DFT results

DFT (r2SCAN) gives wurtzite BeO containing 41.7 at.% zinc relative to total cations (zero pressure, single Be₂₈Zn₂₀O₄₈ SQS realization, uniform (no nucleation or domain walls) switching through the layered hexagonal structure) a ferroelectric polarization Ps along c, half of the total reversal 2P_s of 105.7 μC/cm2.